We ran r2SCAN+U on La11V12O36 (P1) and found that its log-log slope of magnetic moment versus volume is 0.29 and its bulk modulus B is 175 GPa.
We ran DFT (r2SCAN) on ZnIr₄Sr₂Ge₃ (#115) and found that its Zn quadrupolar coupling magnitude is 2.61 MHz and its highest zero-field quadrupole resonance frequency of the Zn nuclei is 0.782 MHz.
We ran DFT (r2SCAN) on TiZnO₃ (#2) and found that its effective mass of holes in a direction inclined at 9° to [110] is 2.6 m₀, its effective mass of holes in a direction inclined at 17° to [01−1] is 4.4 m₀ and its effective mass of holes in a direction inclined at 25° to [10−1] is 6.9 m₀.
We ran r2SCAN+rVV10 on PuIBrF (#160) and found that its magnetic moment per atom is 1.25 μ_B/atom.
We ran DFT (r2SCAN) on Mo4Rh2Ir3 (C2/m) and found that its reflectivity for light of wavelength 450 nm is 65 %, its reflectivity for light of wavelength 550 nm is 66 %, its reflectivity for light of wavelength 633 nm is 67 % and its reflectivity for light of wavelength 650 nm is 67 %.
When SmPbRbBr₆ (#163) is calculated with r2SCAN+rVV10, the in-plane (ab) electron effective mass is 7.7 m₀ and the electron effective mass along the c axis is 25 m₀.
We ran r2SCAN+U on TaFeO₄ (#35) and found that its average QTAIM charge of Fe is 1.99 e, its average QTAIM charge of Ta is 3.05 e and its average QTAIM charge of O is -1.26 e.
We ran r2SCAN+rVV10 shifted to the HSE06 gap on Y2(CO3)2(C2O4)·2H2O (Cmcm) and found that its refractive index extrapolated to infinite wavelength is 1.56, its electronic contribution to the dielectric constant is 2.43, its refractive index at 589 nm is 1.57, its long-wavelength refractive-index anisotropy is 0.046, its optical anisotropy Δn (589 nm) is 0.050 and its constringence is 57.
When juangodoyite Na2Cu(CO3)2 (P21/c) is calculated with r2SCAN+U, the valence band edge splitting ΔEv between spin channels is 0.50 eV and the opposite-spin CBM relative to the overall CBM is 2.80 eV.
When AlZnZrMg (#47) is calculated with DFT (r2SCAN), the average QTAIM charge of Mg is 1.49 e, the average QTAIM charge of Zr is 0.81 e, the average QTAIM charge of Zn is -1.26 e and the average QTAIM charge of Al is -1.04 e.
When MnCoGa2 (P4/mmm) is calculated with DFT (r2SCAN), the ⟨V_Bader⟩(Mn) is 11.6 Å3, the ⟨V_Bader⟩(Co) is 12.8 Å3 and the ⟨V_Bader⟩(Ga) is 13.9 Å3.
In experiments on NbKO3 (orthorhombic, Amm2), the bulk modulus is 143 GPa (300 K, isothermal, Murnaghan fit up to 12 GPa, X-ray diffraction under pressure). We ran DFT (r2SCAN) on NbKO₃ (#221) and found that its K0 is 195 GPa.
When L21 InCu₂Dy is calculated with DFT (r2SCAN), the unscreened free-carrier plasma energy ħω_p is 5.02 eV, the lowest plasmon energy is 13.42 eV, the solar absorptance of an opaque sample is 45 %, the visible transmittance T_vis at a film thickness of 10 nm is 26 % and the mean imaginary dielectric constant ε₂ due to interband transitions at wavelengths of 800 to 2500 nm is 22.
When Cs₃Mo₆O₃₈P₁₀ (#2) is calculated with r2SCAN+U, the elastic modulus c45 is 3.4 GPa, the elastic modulus c46 is -2.0 GPa and the elastic modulus c56 is -2.4 GPa.
We ran r2SCAN+rVV10 on Tl5NbS4Cl2 (Amm2) and found that its heat of formation is -0.87 eV/atom.
When Ni₂ScYSb₂ (#6) is calculated with r2SCAN shifted to the HSE06 gap+SOC, the n (λ = 589 nm, E nearly ⊥ ab) is 4.29, the refractive index for 589 nm light polarised at an angle of 7° to the a-axis is 4.37 and the refractive index along the b axis at 589 nm is 4.37.